## substrate-free Hf0.5Zr0.5O2 film 6 cation layers thick, cut parallel to the (001) plane of the tetragonal P42/nmc crystal, indices in the a, b, c = 3.6, 3.6, 5.2 Å setting, Hf/Zr alternating plane by plane, after adsorption of 2 HF per side per 26 Å² cell
r2SCAN+rVV10 results
remark: not checked against measurements
energy of the crystal that it was cut from relative to the bulk monoclinic (P21/c) phase: 94.5 meV per cation

## gaseous SbF3⁻, doublet, anion of: antimony trifluoride
ωB97X-D3(BJ) results
Hirshfeld charge on the Sb atom: 0.17 e
least positive Hirshfeld charge on one F atom: -0.43 e
most positive Hirshfeld charge on one F atom: -0.32 e
Hirshfeld spin population on the Sb atom: 0.86
Hirshfeld spin population on each F atom: 0.05

## wurtzite AlN (P63mc), Re on Al's site, charge +2, 2 unpaired electrons, no free-carrier scattering, 1e20 defects/cm³, averaged over directions
r2SCAN + T-matrix and Boltzmann transport results
remark: this method missed its lab check on dopants that give free carriers; the defect's scattering is probably a little low; leaves out scattering by the defect's spin or reorientation
reduction of the lattice thermal conductivity at 300 K: 71 %
added thermal resistivity at 300 K: 7.0 m K/kW

## the reaction SiBr3CH3* → SiBr2CH3* + Br* on Si-terminated C54-TiSi2(111)
harmonic transition-state theory on RPBE//rev-vdW-DF2 results
remark: the reactant is unbound in this method, so this means little
log10 of the forward rate constant in s⁻¹ (200 °C): 4.6
log10 of the forward rate constant in s⁻¹ (300 °C): 6.0
log10 of the forward rate constant in s⁻¹ (400 °C): 7.0

## bare TiN(100), F atom (bonded to Ti of the surface; one of 2 alike) of reacted F2 (split into 2 × F (on Ti)), coverage 0.86 per nm²
PBEsol ΔSCF on r2SCAN+rVV10 geometries results
remark: not checked against measurements; other products may be lower
core-level F 1s binding-energy shift (relative to F bonded to F in gaseous F2, after adding the adsorbate-free surface's work function): -10.10 eV

## cubic scandium trialuminide (#221), diffusion of interstitial Cl, highest-lying saddle configuration for diffusion in 3D, chlorine neighboured by 3 Al and 2 Sc, host aluminum dislodged from lattice sites
r2SCAN results
shortest Cl-Al distance: 2.14 Å
shortest Cl-Sc distance: 2.40 Å
distance of Cl from the nearest ideal Al site (a vacated one): 1.40 Å
length of Cl's hop: 2.05 Å

## amorphous Al2O3 with 7.2 OH/nm², reaction C4H4N* + H2 → pyrrole + H* at a full inhibitor layer of pyrrole (bound by pyrrole + OH* → C4H4N* + H2O; 2.7 per nm²), in-plane cell area 1.11 nm², pressure of the gas 10 Pa
transition-state theory on r2SCAN+rVV10 results
remark: this method missed its lab check on layers' densities and losses; one patch of a glass that a learned potential made; the slab has a lower form
Arrhenius activation energy of desorption of the gaseous product (250 °C): 0.61 eV
log10 of the prefactor of desorption of the gaseous product in s⁻¹ (250 °C): 16.2
log10 of the rate constant of desorption of the gaseous product in s⁻¹ (250 °C): 10.3

## hexagonal ruthenium (#194), Ru divacancy
PBEsol results
remark: the same calculation in r2SCAN missed its lab check on diffusion in compounds, but not in pure metals
migration barrier (in the basal plane): 1.29 eV
activation energy of diffusion, formation plus migration (in the basal plane): 7.21 eV
migration barrier (along c): 1.29 eV
activation energy of diffusion, formation plus migration (along c): 7.21 eV

## amorphous InGaZnO4 of low density (4.75 g/cm³), Ga atom (neighbours O at 1.81, 1.85 and 1.87 Å; H at 1.60 Å; nearest metal Zn at 2.84 Å; 1.6 Å from the defect) at an O vacancy holding one H (charge -1; as H on metal; the missing O was bonded to 2 In and 1 Ga; nearest metals Ga at 1.8 Å, In at 2.2 Å, Zn at 2.7 Å, Ga at 3.0 Å and In at 3.2 Å)
r2SCAN results
remark: such values missed their lab check; a learned potential made the glass; it may ionize in a larger cell; metals trap two of the electrons, and in HSE06 such forms are almost never as stable as charge +1
quadrupole coupling C_Q of ⁷¹Ga: -12.2 MHz
field-gradient asymmetry η: 0.71

## ligand-dissociation step Mo(cyclo[CCHCHCHCHCH])(C6H6)* ⟶ Mo(C6H6)* + cyclo[CCHCHCHCHCH]* at the Mo(111) surface
harmonic transition-state theory on rev-vdW-DF2 results
remark: this method missed its lab check on barriers
log10 of the forward rate constant in s⁻¹ (200 °C): 11.1
log10 of the forward rate constant in s⁻¹ (300 °C): 11.3
log10 of the forward rate constant in s⁻¹ (400 °C): 11.5
log10 of the backward rate constant in s⁻¹ (300 °C, per site at unit coverages): 9.3

## gaseous AlF2I, name: difluoroiodoaluminium
CCSD(T)//ωB97X-D3(BJ) results
vertical ionization energy: 10.57 eV
adiabatic ionization energy: 10.16 eV

## Cl-doped amorphous In-Ga-O (one Cl_O, In:Ga = 1:1), on a threefold-coordinated O site with Ga (1.84, 1.86 Å) and In (2.08 Å) neighbors in the pristine host
HSE06 results
remark: a learned potential made the glass; not checked against measurements; one site in one model; the ion has left its site, so it's more like an interstitial near a neutral vacancy; includes a lasting rearrangement of the glass
transition level below conduction band (+1/-1): -1.09 eV

## Si–O bond cleavage by aqueous HF2⁻ at SiF2-O in the SiF2O(SiH2O)2 ring (a cluster model of strained SiO2), with 3 extra explicit water molecules and 1 M etchant, via an associative route
r2SCAN-D4/SMD//B3LYP-D4 results
remark: this method missed its lab check
Gibbs energy of the reactant complex relative to the separated reactants (25 °C): 15.6 kJ/mol
Gibbs energy of the first transition state relative to the separated reactants (Si-F forms, 25 °C): 16.9 kJ/mol
Gibbs energy of the first intermediate relative to the separated reactants (adduct, 25 °C): 2.0 kJ/mol
Gibbs energy of the second transition state relative to the separated reactants (Si-O forms and H transfer, 25 °C): 12.6 kJ/mol
Gibbs energy of the second intermediate relative to the separated reactants (adduct, 25 °C): -5.3 kJ/mol
Gibbs energy of the third transition state relative to the separated reactants (2 H transfers, 25 °C): 0.4 kJ/mol

## H-covered In0.5Ga0.5P(001)-2×2, reaction In(CH3)3(g) + H* → In(CH3)2* + CH4(g) (exchange with a surface group; the molecule's C atom bonds to the surface group's H atom, and the rest of the molecule stays on the surface) at a surface P atom, one H per dimer, 1.28 nm² cell
transition-state theory on ωB97M-V//r2SCAN+rVV10 results
remark: not checked against measurements; one random arrangement of the alloy
log10 of the rate of crossing the barrier in s⁻¹ (from the gas at 1 Torr, per free site, 400 °C): -0.6
log10 of the rate of crossing the barrier in s⁻¹ (from the gas at 1 Torr, per free site, 550 °C): -0.4
log10 of the rate of crossing the barrier in s⁻¹ (from the gas at 1 Torr, per free site, 700 °C): -0.3
log10 of the rate constant of crossing the barrier in s⁻¹ (from the adsorbed state, 400 °C): 4.4
log10 of the rate constant of crossing the barrier in s⁻¹ (from the adsorbed state, 550 °C): 5.9
log10 of the rate constant of crossing the barrier in s⁻¹ (from the adsorbed state, 700 °C): 6.9

## HfSiO4 glass, reaction Hf-O + H2O → Hf-OH + H-O of one molecule with one Hf-O bond, one representative scissile bond (2.24 Å), attacked Hf centre bound to 6 O, leaving-group O bound to 1 Si and 2 Hf at 104° and 127° to the scissile bond
r2SCAN+rVV10 results
remark: a learned potential made the glass; other bonds change too; the attacked bond doesn't fully break
zero-point correction to the transition-state energy (relative to the free gas and the empty glass): 0.02 eV
zero-point correction to the reaction energy (from the free gas and the empty glass): 0.12 eV

## CH3C(CH2)NH(a) → CH3C(CH2)N(a) + H(a) on NiSi(111)-Ni/Si
harmonic transition-state theory on r2SCAN+rVV10//rev-vdW-DF2 results
remark: the same calculation in rev-vdW-DF2 missed its lab check on barriers
log10 of the forward rate constant in s⁻¹ (200 °C): -1.3
log10 of the forward rate constant in s⁻¹ (300 °C): 1.2
log10 of the forward rate constant in s⁻¹ (400 °C): 3.0
log10 of the backward rate constant in s⁻¹ (300 °C, per site at unit coverages): -0.8

## gas-phase DEA reaction GeClI + e⁻ → GeI⁻ + Cl
ωB97M-V//ωB97X-D3(BJ) results
remark: not checked against measurements
thermochemical threshold energy at 0 K: 2.48 eV

## Br/Si(001)-(2×1), neutral Ge atom on Si's site, surface supercell of 2.36 nm²
r2SCAN+rVV10 results
mean length of the Ge atom's bonds to the host (in the sixth atomic layer): 2.39 Å
mean length of the Ge atom's bonds to the host (in the ninth atomic layer): 2.39 Å

## AuCd-type MoIr
PBEsol results
remark: not checked against measurements
ballistic conductance per area (across the (111) plane): 1.16 ×10¹⁵ S/m²
ballistic conductance per area (mean over all planes): 1.11 ×10¹⁵ S/m²

## rutile tin dioxide (#136), H-In pair (H_i–In_Sn), lowest-energy configuration for each charge state
DD-r2SCAN results
remark: not checked against measurements
transition level above valence band (+1/0): 0.88 eV
pressure coefficient of the transition level's height above the valence band (+1/0): -7 meV/GPa
pressure coefficient of the transition level's depth below the conduction band (+1/0): 61 meV/GPa

## diamond cubic silicon (#227), vanadium in an interstitial position, charge +1, spin 2, about D2d symmetry, nucleus: V with 10 Si at 2.47 to 2.75 Å, part of the defect and with the most spin
PBEsol on HSE06 geometries results
remark: not checked against measurements; the ground state is unsure; not a gapped ground state in this method
quadrupole coupling eQVzz/h of ⁵¹V: -0.61 MHz

## aqueous-phase reaction between H2O and SiF2(OH)2 forming HF and SiF(OH)3, undissociated species, c = 1 mol/L, pure H2O as implicit solvent only
ωB97M-V/C-PCM//B3LYP-D4 results
remark: checked against only a few measurements
Gibbs energy of reaction at 25 °C: 26.2 kJ/mol

## rock-salt ZrN (Fm-3m), O on N's site
r2SCAN results
remark: not checked against measurements
relaxation volume: 0.3 Å³
slope of the formation energy with tensile biaxial strain in the (001) plane: -8 meV/%
slope of the formation energy with tensile strain under uniaxial stress along [100]: -3 meV/%

## ZrO2 (Pca21), interstitial K
HSE06 results
remark: a lower state may be missing; the carriers may be the host's own; this method missed its lab check on levels
emission width at 300 K (hole capture at charge 0): 0.69 eV